{"compound": "Ba3Y4O9", "space_group": "R32", "method": "r2SCAN", "energy separation between the two highest valence bands [eV]": 0.02}
{"compound": "CsRbTe5", "space_group": "Cm", "method": "r²SCAN+rVV10", "energy separation between the two highest valence bands [eV]": 0.80}